At the DFT (PBEsol) level, BiSbGe2O7 [C2, monoclinic] (remark: doubtful: the cell and its end members may not have kept one structure) shows an enthalpy of mixing ΔH_mix from the C2/m end members Bi2Ge2O7 and Sb2Ge2O7 of -2.248 meV per atom.